Simulation summary

Crystal	System	Method	Remark	²⁵Mg quadrupolar coupling constant CQ [MHz]
B1 magnesium oxide	magnesium-site silver, charge +1, spin 1, about Oh symmetry, nucleus: Mg with 6 O at 2.08 to 2.13 Å, 3.01 Å from the atom with the most spin, mean of 12 alike	r²SCAN on HSE06 geometries	the sign means little, as η is near 1	-1.41